We ran GGA-PBEsol on a (101)-oriented TaP$_{4}$ surface (space group No. 123) (8.1 Å film) and found that its average nearest-neighbour interatomic distance is 2.247 Å, its separation of the film's two opposite outermost atomic planes is 6.361 Å and its minimum nearest-neighbour distance is 2.122 Å.
When a sheet of SnGePCl (space group Pmn21) (1 layer) is calculated with rev-vdW-DF2, the average nearest-neighbour interatomic distance is 2.520 Å, the out-of-plane distance between the outermost atoms is 8.404 Å, the a is 3.919 Å and the b-axis lattice constant is 4.792 Å.
When a (010)-oriented Pt$_{2}$SSe$_{2}$Te surface (space group No. 8) (3.8 Å film) is calculated with GGA-PBE, the average nearest-neighbour interatomic distance is 2.371 Å, the separation of the film's two opposite outermost atomic planes is 2.590 Å and the minimum nearest-neighbour distance is 2.275 Å.
We ran GGA-PBE on the (100) surface of beta-AgMgSb (space group P4/nmm) (11.1 Å film) and found that its average nearest-neighbour interatomic distance is 2.849 Å, its separation of the film's two opposite outermost atomic planes is 10.16 Å and its minimum nearest-neighbour distance is 2.787 Å.
When the (10-10) surface of wurtzite InP (space group P63mc) (14.5 Å film) is calculated with GGA-PBE, the average nearest-neighbour interatomic distance is 2.546 Å, the separation of the film's two opposite outermost atomic planes is 12.67 Å and the minimum nearest-neighbour distance is 2.471 Å.
When a (100) film of Al2Cd (about 9 Å thick ({110} on the underlying cubic axes), with Ge for the outermost Cd) is calculated with GGA-PBE, the average nearest-neighbour interatomic distance is 2.766 Å, the out-of-plane distance between the outermost atoms is 6.978 Å and the nearest-neighbor distance between a substituted site and the rest of the film is 2.733 Å.
We ran r²SCAN on a (11$\bar{2}$0)-oriented InAl$_{2}$P$_{3}$ surface (space group No. 156) (8.0 Å film) and found that its average nearest-neighbour interatomic distance is 2.362 Å, its separation of the film's two opposite outermost atomic planes is 6.762 Å and its minimum nearest-neighbour distance is 2.306 Å.
When a (11-20) film of MgSnAs2 (about 9 Å thick (on the ordered crystal's own axes), with P for the outermost As) is calculated with GGA-PBE, the average nearest-neighbour interatomic distance is 2.552 Å, the out-of-plane distance between the outermost atoms is 7.134 Å and the nearest-neighbor distance between a substituted site and the rest of the film is 2.412 Å.
When a (10$\bar{1}$0)-oriented 3R-CuInO$_{2}$ surface (5.8 Å film) is calculated with GGA-PBE, the average nearest-neighbour interatomic distance is 1.890 Å and the separation of the film's two opposite outermost atomic planes is 5.684 Å.
When a (100)-oriented film of ordered Ga$_{0.5}$Al$_{0.5}$N (about 10 Å thick ({11-20} on the underlying hexagonal axes), with Sb for the outermost Al) is calculated with GGA-PBE, the average nearest-neighbour interatomic distance is 1.906 Å, the out-of-plane distance between the outermost atoms is 8.721 Å and the nearest-neighbor distance between a substituted site and the rest of the film is 2.053 Å.
We ran GGA-PBEsol on a (111)-oriented Cu3Au-type TiPt$_{3}$ surface (9.0 Å film) and found that its average nearest-neighbour interatomic distance is 2.625 Å, its separation of the film's two opposite outermost atomic planes is 6.753 Å and its minimum nearest-neighbour distance is 2.586 Å.
When the (110) surface of Pt2Mo-type VNi2 (space group Immm) (8.1 Å film) is calculated with GGA-PBEsol, the average nearest-neighbour interatomic distance is 2.408 Å, the separation of the film's two opposite outermost atomic planes is 6.087 Å and the minimum nearest-neighbour distance is 2.396 Å.
We ran LDA on a (10$\bar{1}$0)-oriented YSc$_{2}$N$_{3}$ surface (space group No. 164) (5.6 Å film) and found that its average nearest-neighbour interatomic distance is 2.009 Å, its separation of the film's two opposite outermost atomic planes is 4.127 Å and its minimum nearest-neighbour distance is 1.964 Å.
We ran GGA-PBE on a (100)-oriented CsPbBr$_{3}$ surface (space group No. 140) (4.2 Å film) and found that its average nearest-neighbour interatomic distance is 3.080 Å, its separation of the film's two opposite outermost atomic planes is 2.652 Å and its minimum nearest-neighbour distance is 2.895 Å.
When a (111)-oriented RhAl$_{3}$ surface (space group No. 221) (6.7 Å film) is calculated with GGA-PBEsol, the average nearest-neighbour interatomic distance is 2.656 Å, the separation of the film's two opposite outermost atomic planes is 4.654 Å and the minimum nearest-neighbour distance is 2.604 Å.
When a (110)-oriented zinc-blende TiC surface (space group No. 216) (11.6 Å film) is calculated with GGA-PBEsol, the average nearest-neighbour interatomic distance is 1.994 Å, the separation of the film's two opposite outermost atomic planes is 9.830 Å and the minimum nearest-neighbour distance is 1.961 Å.
We ran GGA-PBEsol on a (001)-oriented β-SbO$_{2}$ surface (9.1 Å film) and found that its average nearest-neighbour interatomic distance is 1.977 Å, its separation of the film's two opposite outermost atomic planes is 8.906 Å and its minimum nearest-neighbour distance is 1.934 Å.
We ran GGA-PBEsol on a (10$\bar{1}$1)-oriented GeP$_{3}$ surface (space group No. 166) (10.3 Å film) and found that its average nearest-neighbour interatomic distance is 2.283 Å, its separation of the film's two opposite outermost atomic planes is 7.812 Å and its minimum nearest-neighbour distance is 2.215 Å.
When a (010)-oriented Al$_{3}$AsSb$_{2}$ surface (space group No. 44) (19.1 Å film) is calculated with r²SCAN, the average nearest-neighbour interatomic distance is 2.534 Å, the separation of the film's two opposite outermost atomic planes is 17.49 Å and the minimum nearest-neighbour distance is 2.435 Å.
We ran r²SCAN+D3(BJ) on a sheet of Sb4Se3Te3 (space group Cm) (3 layers) and found that its average nearest-neighbour interatomic distance is 2.912 Å, its out-of-plane distance between the outermost atoms is 27.29 Å and its average spacing between neighboring layers is 10.08 Å.
When the (110) surface of B2 YRh (space group Pm-3m) (9.6 Å film) is calculated with GGA-PBEsol, the average nearest-neighbour interatomic distance is 2.839 Å, the separation of the film's two opposite outermost atomic planes is 7.329 Å and the minimum nearest-neighbour distance is 2.774 Å.
When the (010) surface of TiW2 (space group Cmmm) (6.7 Å film) is calculated with GGA-PBE, the average nearest-neighbour interatomic distance is 2.705 Å, the separation of the film's two opposite outermost atomic planes is 4.421 Å and the minimum nearest-neighbour distance is 2.689 Å.
We ran GGA-PBE on a (010)-oriented MgCd$_{2}$ZnTe$_{4}$ surface (space group No. 8) (9.2 Å film) and found that its average nearest-neighbour interatomic distance is 2.726 Å, its separation of the film's two opposite outermost atomic planes is 7.609 Å and its minimum nearest-neighbour distance is 2.624 Å.
We ran GGA-PBEsol on a (100)-oriented Cd$_{2}$ZnS$_{2}$Se surface (space group No. 44) (4.1 Å film) and found that its average nearest-neighbour interatomic distance is 2.342 Å, its separation of the film's two opposite outermost atomic planes is 2.750 Å and its minimum nearest-neighbour distance is 2.261 Å.